Computed values

According to r²SCAN+rVV10, SnSiC$_2$ (No. 33) has a B$_0$ of 183 GPa.
According to DFT-r2SCAN, double perovskite Sr$_2$NdTaO$_6$ has a B$_0$ of 141 GPa.
According to r²SCAN+rVV10, hexagonal GeSb4Te7 (P-3m1) has a B$_0$ of 34 GPa.
According to DFT-r2SCAN, HfTi5C3 (C2/m) has a B$_0$ of 190 GPa.
According to r²SCAN+rVV10, Ta$_2$CoSi$_2$ (No. 12) has a B$_0$ of 234 GPa.
According to DFT-r2SCAN, YZnGe (P63/mmc) has a B$_0$ of 85 GPa.
At the DFT-r2SCAN level, MnNi$_4$Zn$_3$ (No. 139) shows a B$_0$ of 166 GPa.
When CrVO4 (CrVO4-type, Cmcm) is measured, the bulk modulus is 63 GPa. According to r²SCAN+U, chromium(III) vanadate (CrVO$_4$) (No. 12) has a B$_0$ of 160 GPa.
According to DFT-r2SCAN, ScCrMn (No. 38) has a B$_0$ of 62 GPa.
According to DFT-r2SCAN, Zr$_2$TiC$_2$ (No. 12) has a B$_0$ of 174 GPa.
According to DFT-r2SCAN, BaZnPF (No. 129) has a B$_0$ of 60 GPa.
According to r²SCAN+rVV10, CoSeI (Pmmn) has a B$_0$ of 36 GPa.
At the DFT-r2SCAN level, CrV$_2$Te$_4$ (No. 8) shows a B$_0$ of 56 GPa.
According to DFT-r2SCAN, La$_3$Bi$_2$Se (No. 71) has a B$_0$ of 56 GPa.
According to r²SCAN+U, Cu2GaO2(BO3) (P21/c) has a B$_0$ of 163 GPa.
As measured, CdI2 (phase not stated) has a bulk modulus of 17.4 GPa. According to r²SCAN+rVV10, 16H polytype of cadmium diiodide (No. 186) has a B$_0$ of 19 GPa.
According to r²SCAN+rVV10, ZrGe2O6 (P42/mnm) has a B$_0$ of 238 GPa.
At the DFT-r2SCAN level, Li$_4$IrO$_5$ (No. 87) shows a B$_0$ of 83 GPa.
At the DFT-r2SCAN level, Nb3GaC2 (P63/mmc) shows a B$_0$ of 219 GPa.
At the DFT-r2SCAN level, Sc2Si (Pnma) shows a B$_0$ of 85 GPa.
According to DFT-r2SCAN, La3Cu2 (C2/m) has a B$_0$ of 36 GPa.
According to DFT-r2SCAN, Sc$_4$TaN$_5$ (No. 12) has a B$_0$ of 240 GPa.
According to DFT-r2SCAN, TiV$_2$ (No. 139) has a B$_0$ of 115 GPa.
At the DFT-r2SCAN level, Pd$_2$AgAu (No. 160) shows a B$_0$ of 155 GPa.
According to DFT-r2SCAN, Ba3Ca2Si2N6 (C2/c) has a B$_0$ of 83 GPa.
According to DFT-r2SCAN, Mg$_4$AuSn (No. 62) has a B$_0$ of 54 GPa.
At the DFT-r2SCAN level, LaAl$_4$ (No. 139) shows a B$_0$ of 73 GPa.
According to r²SCAN+rVV10, YGa$_2$S$_4$ (No. 166) has a B$_0$ of 34 GPa.
At the DFT-r2SCAN level, Bi$_{24}$Nb$_2$O$_{41}$ (No. 16) shows a B$_0$ of 55 GPa.
At the r²SCAN+rVV10 level, Y$_3$Sb$_2$Te (No. 71) shows a B$_0$ of 67 GPa.
According to DFT-r2SCAN, Ca3IrN3 (Cmcm) has a B$_0$ of 98 GPa.
According to r²SCAN+rVV10, BaCa2P2 (P-3m1) has a B$_0$ of 44 GPa.